[LDA] Si4Ge3C (P-43m, #215): density of states within about 0.4 eV of the Fermi energy = 0.099 states/eV per atom
[PW91] Li2AuCd (Fm-3m, #225): density of states within about 0.4 eV of the Fermi energy = 0.298 states/eV per atom
[PBE] WC-type niobium(III) nitride, neutral H_i, (0001)-oriented, in-plane biaxial strain of -0.8%, supercell size 36 atoms: density of states within about 0.4 eV of the Fermi energy = 0.092 states/eV per atom
[optB88-vdW] W3Mo5 (Pmmm, #47): density of states within about 0.4 eV of the Fermi energy = 0.600 states/eV per atom
[vdW-DF-cx] MgCu2-type ZrV2, neutral Vac_Zr, periodic cell with 24 atoms: density of states within about 0.4 eV of the Fermi energy = 1.483 states/eV per atom
[PBEsol] RuPtAl2 (Fm-3m, #225), Ga_Al, 6.25% Ga-doped (remark: doubtful): density of states within about 0.4 eV of the Fermi energy = 0.328 states/eV per atom
[PBE] Au2AgSn (P-6m2), Bi substituting for Sn, 1 in 8: density of states within about 0.4 eV of the Fermi energy = 0.446 states/eV per atom
[LDA] NbZrTi2Si4 (Pm): density of states within about 0.4 eV of the Fermi energy = 0.438 states/eV per atom